Computed values

Y6ZnSe5 (C2/m) / HSE12s / mean density of states in a window of roughly ±0.4 eV centred on EF: 0.304 states/eV per atom